Simulation summary

P on Si's site with added H near the interface of SiO2 on Si0.75Ge0.25(001) strained to Si, 3.5 Å into the Si0.75Ge0.25 from interface 1 by DFT-HSE06 (remark: one site in one model; one charge is only metastable; the passivant doesn't stay bonded at the defect; this method missed its lab check) -> defect transition level (+1/0) above E_V of Si0.75Ge0.25 -0.06 eV
W on Si's site near the interface of pseudomorphic Si0.75Ge0.25 on Si(001), 2.0 Å deep on the Si side of interface 1, 4 Si bonds at the site by HISS (remark: one site in one model) -> defect transition level (0/-1) above E_V of Si0.75Ge0.25 1.11 eV